DFT results

- CaScCuSe3 (P21/m), (001) surface, 16.9 Å film: MACE-MPA-0 (machine-learned potential) surface energy 0.29 J/m^2
- UTcC2 (uranium technetium carbide) (Pnma), (001) surface, 11.0 Å thick film: SevenNet-0 (machine-learned potential) surface energy 2.11 J/m^2
- Mg-Zr-Rh compound MgZrRh (Pnma), (001) surface, 12.2 Å thick film: PET-MAD-S 1.6 (machine-learned potential) surface energy 1.98 J/m^2
- (001)-oriented iron chromium sulfide surface (C2/m), 10.2 Å thick film: r2SCAN surface energy 0.52 J/m^2
- Mg-Y-Pd-Sn compound MgYPd4Sn2 (R-3m), (10-10) surface, 5.3 Å thick film: HSE06 (remark: doubtful: it includes the strain energy of another functional's geometry) surface energy 1.12 J/m^2
- Cr-Pd compound CrPd8 (I4/mmm), (100) surface, 8.2 Å thick film: HSE06 (remark: not the ground state; doubtful: it includes the strain energy of another functional's geometry) surface energy 1.56 J/m^2
- (001)-oriented Ti3CN2 surface (Cmcm), 8.5 Å thick film: HSE06 (remark: doubtful: it includes the strain energy of another functional's geometry) surface energy 1.49 J/m^2
- Ir4Ni5 (I4/mmm), (110) surface, 5.5 Å film: PBEsol surface energy 2.91 J/m^2
- (110)-oriented uranium antimonide surface (Pm-3m), 7.8 Å thick film: LDA (remark: doubtful: it includes the strain energy of another functional's geometry) surface energy 1.09 J/m^2
- Mg-Zr-Pt-Ag compound MgZrPtAg (F-43m), (110) surface, 7.0 Å thick film: SevenNet-0 (machine-learned potential) surface energy 1.01 J/m^2
- (100)-oriented Pb2SeTe surface (Pmn21), 11.4 Å thick film: WC (remark: doubtful: it includes the strain energy of another functional's geometry) surface energy 0.40 J/m^2
- Sc-Ag-Zn compound ScAgZn2 (F-43m), (110) surface, 11.3 Å thick film: MS-B86bl (remark: doubtful: it includes the strain energy of another functional's geometry) surface energy 1.18 J/m^2